Computed values

## cubic yttrium oxide, O_i-O_i complex, charge 0, C1 symmetry, atom: the defect's O with the longer distance to its nearest O, with 1 O and 3 Y as neighbours
r2SCAN results
highest local vibrational mode (LVM) frequency with only this atom allowed to move: 681 cm^-1
middle principal Einstein frequency of the atom with the rest of the lattice held fixed: 482 cm^-1
single-atom vibrational frequency in the softest direction with all other atoms frozen: 304 cm^-1

## α-cristobalite SiO2(101) slab with 4.9 single Si–OH groups per square nanometer of surface, reaction O-Ti(C5H5)(NMe2)2* + NH3 → O-Ti(C5H5)(NH2)(NMe2)* + HNMe2 (co-reactant's ligand exchange; following O-H* + TiCp(NMe2)3 → O-Ti(C5H5)(NMe2)2* + HNMe2; the grafted Ti is bonded to one O of the surface), 1.63 nm² cell
transition-state theory on rev-vdW-DF2//r2SCAN+rVV10 results
remark: r2SCAN+rVV10 missed its lab check on barriers; a higher saddle may lie on the way
log10(r/s⁻¹) per free site from the gas at 1 Torr and 100 °C: -2.3
log10(r/s⁻¹) per free site from the gas at 1 Torr and 200 °C: -1.6
log10(r/s⁻¹) per free site from the gas at 1 Torr and 300 °C: -1.1
log10(r/s⁻¹) per free site from the gas at 1 Torr and 400 °C: -0.7
log10 of the first-order rate constant in s⁻¹ for barrier crossing from the adsorbed state at 100 °C: -0.7
log10 of the first-order rate constant in s⁻¹ for barrier crossing from the adsorbed state at 200 °C: 1.8

## indium zinc oxide (amorphous, 1 In per 3 Zn), In atom (bonded to 6 O at 2.12 to 2.37 Å), defect-free, quenched sample 5
r2SCAN results
remark: such values missed their lab check, which had only other elements; a learned potential made the glass
¹¹⁵In quadrupolar coupling constant C_Q: 133 MHz
ηQ: 0.61

## gallium zinc oxide (amorphous, 1 Ga per 2 Zn), O atom (bonded to 1 Ga and 3 Zn; 3.32 Å from the defect) at an O vacancy (charge +2; the missing O was bonded to 4 Zn; nearest metals Zn at 2.4 Å, Zn at 2.5 Å, Zn at 2.7 Å, Zn at 2.8 Å and Zn at 3.2 Å)
HSE06 on r2SCAN geometries results
remark: such values missed their lab check; a learned potential made the glass
¹⁷O quadrupole coupling constant (C_Q): 2.25 MHz

## hydroxylated m-HfO2(001) slab carrying 7.6 bridging OH groups per square nanometre, reaction O-H* + O-SiCl3* → (O)2SiCl2* + HCl (later ligand exchange; following O-H* + SiCl4 → O-SiCl3* + HCl; the grafted Si is bonded to two O and one OH of the surface), 1.06 nm² cell
rev-vdW-DF2//r2SCAN+rVV10 results
remark: r2SCAN+rVV10 missed its lab check on barriers; the forward barrier counts from a state in which a bond has already changed
activation energy from an intermediate: 0.82 eV
backward barrier from an intermediate: 0.79 eV
largest energy rise from any state to any later state along the reaction coordinate, including product desorption: 0.93 eV

## alpha-alumina, Ir_Al, charge -3, spin 1/2, about C1 symmetry, nucleus: O with 3 Al at 1.78 to 1.88 Å, 2.55 Å from the atom with the most spin
HSE06 results
remark: this charge is never the stable one
isotropic ¹⁷O hyperfine constant A_iso: -16.0 MHz
axial component of the ¹⁷O hyperfine tensor, (A∥ − A_iso)/2: -3.25 MHz
eQV_zz/h at the ¹⁷O nucleus: 2.80 MHz
quadrupolar asymmetry parameter ηQ: 0.78
∫(ρ↑ − ρ↓) dV over the atom's Voronoi cell: 0.024 electrons
integrated s spin density inside the atomic PAW sphere: 0.002 electrons

## MgO(100), initially bare, with O swapped for 2 F at 11.4 nm⁻², recoil ejection of MgF from the surface, kick along the outward normal to the group MgF as a whole with ligands that it shared with its neighbours, which has 4 Mg-F and 1 F-Mg bonds to the surface and whose Mg lies 0.45 Å below the highest atom, 1.41 nm² cell at 0 K, one trajectory after a recoil of 13.8 eV
r2SCAN molecular dynamics results
out-of-plane translational kinetic energy of the MgF group at time 6.96 fs: 12.88 eV
out-of-plane translational kinetic energy of the MgF group at time 14.26 fs: 11.18 eV
out-of-plane translational kinetic energy of the MgF group at time 20.67 fs: 9.55 eV
out-of-plane translational kinetic energy of the MgF group at time 28.68 fs: 7.70 eV
out-of-plane translational kinetic energy of the MgF group at time 38.25 fs: 5.98 eV
out-of-plane translational kinetic energy of the MgF group at time 49.17 fs: 4.53 eV

## elementary step CH3C(O)O* + O* → CH2C(O)O* + OH* on Pt(111)
RPBE//rev-vdW-DF2 results
reaction barrier referenced to the separately adsorbed reactants: 2.04 eV

## amorphous InGaZnO4 with a low mass density of 4.75 g cm⁻³, O atom (neighbours Ga at 1.87 Å (which has 4 O), In at 2.06 Å (3 O), In at 2.18 Å (5 O); 3.45 Å from the defect) at an O vacancy holding one H (charge 0; as H on metal; the missing O was bonded to 2 In and 1 Zn; nearest metals In at 1.6 Å, Zn at 2.4 Å, In at 2.4 Å, Ga at 3.0 Å and In at 3.7 Å)
HSE06 on r2SCAN geometries results
remark: a learned potential made the glass; it may ionize in a larger cell; this form is never the stable one in HSE06
local s spin magnetization inside the PAW sphere: 0.006 electrons
p-electron spin moment of the atom within its PAW sphere: 0.043 electrons

## reaction Al(CH3)3* → Al(CH3)2* + CH3* on Rh(211) precovered with 1.7 hfac per nm², 1.78 nm² cell, hfac: hexafluoroacetylacetonate
harmonic transition-state theory on RPBE//rev-vdW-DF2 results
remark: the layer has a lower arrangement that the search missed; the layer rearranges into a higher form than its reference, and a lower one may exist; the search may have missed a lower arrangement of the layer; may be too fast, as any rise to the separated fragments isn't counted
decadic logarithm of the reactive sticking coefficient at 300 °C in the absence of blocking by the layer: -15.5

## Al2SiO5 in non-crystalline form, reaction Al-O + HBr → Al-Br + H-O of one molecule with one Al-O bond, at one 1.81 Å bond picked as typical, with the attacked Al bonded to 4 O, and the leaving O to 3 Al at angles of 110° and 115° to the bond
r2SCAN+rVV10 results
remark: this method missed its lab check on reaction energies; a learned potential made the glass; other bonds change too; the search is unsure in glasses with a metal; the attacked bond doesn't fully break; the search may have missed a lower form
E(product) − E(empty glass) − E(free molecule): 0.93 eV

## a-InGaZnO (In:Ga:Zn = 1:2:1), In atom (bonded to 5 O; to 6 O without the defect; 2.32 Å from the defect) at an O vacancy holding one H (charge -1; as H on metal; the missing O was bonded to 2 In, 1 Ga and 1 Zn; nearest metals Zn at 1.9 Å, In at 2.3 Å, In at 2.3 Å, Ga at 2.5 Å and In at 3.4 Å)
LAK on r2SCAN geometries results
remark: such values missed their lab check, which had only other elements; a learned potential made the glass; it may ionize in a larger cell; metals trap two of the electrons, and in HSE06 such forms are almost never as stable as charge +1; the sign means little, as η is near 1
¹¹⁵In quadrupolar coupling constant C_Q: 287 MHz

## cubic tantalum (Im-3m, no. 229), free-standing (111) nanofilm (thickness 2.96 nm), 31 atomic layers
r2SCAN results
remark: this method missed its lab check on elements' work functions; magnetic here, unlike the bulk, perhaps spuriously
workfunction ϕ: 3.88 eV

## gaseous GaCl3(OH2), name: aquatrichlorogallium
binary-encounter-Bethe (BEB) theory on G0W0 levels//ωB97X-D3(BJ) results
remark: not checked against measurements
total electron-impact ionization cross section Q_ion(12 eV): 0.105 Å²
total electron-impact ionization cross section Q_ion(15 eV): 2.11 Å²
total electron-impact ionization cross section Q_ion(20 eV): 5.62 Å²
total electron-impact ionization cross section Q_ion(30 eV): 10.3 Å²
total electron-impact ionization cross section Q_ion(50 eV): 14.1 Å²
total electron-impact ionization cross section Q_ion(70 eV): 14.9 Å²

## indium gallium oxide (amorphous, 2 In per 1 Ga), O atom (bonded to 2 In and 1 Ga; 2.86 Å from the defect) at interstitial H (charge -1; as a hydroxyl; nearest metals In at 2.5 Å, Ga at 2.6 Å, In at 2.6 Å, In at 2.7 Å and In at 3.3 Å)
r2SCAN results
remark: such values missed their lab check; a learned potential made the glass; metals trap two of the electrons, and in HSE06 such forms are almost never as stable as charge +1
¹⁷O quadrupole coupling constant (C_Q): 4.40 MHz
ηQ: 0.75

## indium gallium oxide (amorphous, 1 In per 2 Ga), In atom (bonded to 6 O at 2.07 to 2.53 Å), defect-free, quenched sample 4
r2SCAN results
remark: such values missed their lab check, which had only other elements; a learned potential made the glass
¹¹⁵In quadrupolar coupling constant C_Q: -166 MHz
ηQ: 0.87